| compound | symmetry | functional | lowest plasmon excitation energy (polarization-averaged or polarized along the best-conducting direction) [eV] |
|---|---|---|---|
| NbScB4 | P6/mmm, hexagonal | r2SCAN, for the best-conducting or the mean polarisation | 21.91 |